Q: What does rev-vdW-DF2 give for CH₂C(CH)CH₂O on Ru(101̄5) (remark: this method missed its lab check)?
A: The formation energy relative to CH₄(g), H₂O(g) and H₂(g) is 2.88 eV.

Task: estimate the LAK on r²SCAN geometries result for an O atom (bonded to 2 Ga and 1 Zn; 2.91 Å from the defect) at an O vacancy (charge 0; the missing O was bonded to 1 In, 1 Ga and 1 Zn; nearest metals Ga at 1.5 Å, Zn at 1.7 Å, In at 2.1 Å, Ga at 2.8 Å and Ga at 3.3 Å) in underdense amorphous InGaZnO₄ of density 5.53 g/cm³ (remark: such values missed their lab check; a learned potential made the glass).
Answer: ¹⁷O quadrupolar coupling constant C_Q 5.47 MHz

Q: What does PBEsol give for the band of the scissor of SiH2 bonded to two Si (one mode per cell) at the reacting site before the step Cl* + H* → HCl(g) (with both atoms from the first of two neighbouring top atoms that aren't dimerised (SiH-Cl and SiH-H); each site atom also has an outer H) on (001) face of silicon (2×1 structure, rest of the surface covered with H) (2.4 nm² per periodic cell) (remark: not checked against measurements)?
A: The infrared intensity per cell for polarization perpendicular to the surface is 14 km/mol.

Task: estimate the HSE06 on r²SCAN+rVV10 geometries result for a free-standing (001) film of 6 cation layers cut from tetragonal (P42/nmc) ZrO2 (indexed on a 3.6 × 3.6 × 5.2 Å cell, with 2 × (O replaced by NH) on each face per 26 Å² cell) (remark: not checked against measurements; sensitive to the arrangement of H; the k-mesh can miss a band edge).
Answer: ionisation potential averaged over the two faces 5.72 eV, electron affinity referenced to the mean vacuum level of the two surfaces 1.75 eV and calculated energy band gap (counting any surface states) 3.98 eV

Q: What does PBEsol ΔSCF on r²SCAN+rVV10 geometries give for a surface Hf atom (bonded to 6 O; 0.8 Å below the adsorbate-free surface's top heavy atom) beside reacted HF (split into F (on Hf) and H (on O)) on clean m-HfO₂(001) (surface concentration Γ = 0.95 nm⁻²) (remark: its lab check passed, but had no case like this; the surface is metastable, as it has a lower form; other products may be lower; less sure for a transition metal in a compound)?
A: The EB(Hf 4f7/2) − EB(substrate Hf 4f7/2) is 0.11 eV.

Task: estimate the r2SCAN result for one additional Na atom in an sp²-bonded amorphous BN network (q = +1 e, averaged over the simulation cells) (remark: not checked against measurements; the glass is a bond-switching model).
Answer: migration barrier over 10 Å from the lowest-energy site 1.61 eV

Task: estimate the HSE06-D3(BJ)//r²SCAN+rVV10 result for the reaction O-AlMe2* + OH → O-AlMe(OH)* + Me (ligand's substitution by a radical; following O-H* + AlMe3 → O-AlMe2* + CH4; the grafted Al is bonded to one O and one OH of the surface) on α-cristobalite SiO2(101) with 4.9 single silanols per nm² (1.63 nm² cell) (remark: not checked against measurements; an electron probably moves on adsorption; the surface has already gained unpaired spins).
Answer: binding energy of the reactant to the surface (negative if bound) -2.13 eV

Task: estimate the ωB97M-V//ωB97X-D3(BJ) result for the gas-phase dissociation HfMeCl⁻ → HfMe + Cl⁻ (remark: not checked against measurements).
Answer: 0 K dissociation energy 2.39 eV

Task: estimate the transition-state theory with Eckart tunneling on ωB97M-V//ωB97X-D3(BJ) result for the bimolecular gas-phase abstraction step H + ZrF₄ → ZrF₃ + HF (remark: not checked against measurements).
Answer: base-10 logarithm of the high-pressure-limit probability of reaction per collision at 100 °C -14.4, base-10 logarithm of the high-pressure-limit probability of reaction per collision at 200 °C -11.7, base-10 logarithm of the high-pressure-limit probability of reaction per collision at 300 °C -9.9 and base-10 logarithm of the high-pressure-limit probability of reaction per collision at 400 °C -8.7

Q: What does rev-vdW-DF2 give for pseudomorphic Nb on Al(100) (remark: the same calculation in r2SCAN+rVV10 missed its lab check on wetting)?
A: The differential formation energy per atom of monolayer 1, unstrained bulk metal reference (wetting if negative) is 0.60 eV, the layer-resolved formation energy per atom, ML 2, relative to unstrained bulk metal is 0.10 eV, the layer-resolved formation energy per atom, ML 3, relative to unstrained bulk metal is 0.16 eV, the excess surface energy of the monolayer-covered substrate over the bare substrate, bulk-metal reference is 1.17 J m⁻² and the subsurface burial energy of the first monolayer, per atom (negative if burial is favored) is -0.92 eV.

Q: What does r2SCAN give for Ti migration by the vacancy mechanism in Ti2CN (I41/amd) (an ordered alloy, self-diffusion) (remark: this method missed its lab check; diffusion in real samples may be far faster)?
A: The activation energy for diffusion including the vacancy formation energy relative to bulk titanium is 10.22 eV.

Q: What does transition-state theory on r²SCAN+rVV10 give for the reaction Mo(NtBu)2(NMe2)2 → Mo(NtBu)2(NMe2)* + NMe2* (Mo(NtBu)2(NMe2)2 = bis(tert-butylimido)bis(dimethylamido)molybdenum) at a full inhibitor layer of butanethiol (bound by BuSH → C4H9S* + ½ H2; 5.9 per nm²), less one molecule per cell, on clean Mo(110) (supercell area 1.54 nm², p_gas = 10 Pa) (remark: not checked against measurements; a structure isn't fully relaxed; a surface atom is drawn up, over an unknown barrier; from a constrained structure, not a true saddle; its electronic state is in doubt; with estimated vibrations)?
A: The Arrhenius activation energy of the surface reaction starting from the adsorbed state at 250 °C is 5.78 eV, the log10 of the frequency factor for reaction of the adsorbed molecule in s⁻¹ at 250 °C is 8.5, the log10 of the surface reaction rate constant relative to the adsorbed state, k in s⁻¹, T = 250 °C is -47.2 and the decadic logarithm of the reaction probability per incident molecule at 250 °C is -61.1.